Computed values

Mo3Si (Pm-3n), interstitial B, most stable site, B next to 1 Si and 4 Mo | r2SCAN | shortest B-Si distance 1.82 Å | shortest B-Mo distance 1.94 Å | distance of B from the nearest ideal Si site 1.23 Å
TiSi2 (Cmcm), B migration by the interstitial mechanism, on the way B takes a site of Si and pushes that atom out, at the highest saddle for diffusion within the (010) plane, B next to 3 Si and 3 Ti, host Si displaced off the lattice sites | r2SCAN | shortest B-Si distance 1.90 Å | shortest B-Ti distance 2.03 Å | distance of B from the nearest ideal Si site (a vacated one) 1.19 Å | length of B's hop 1.49 Å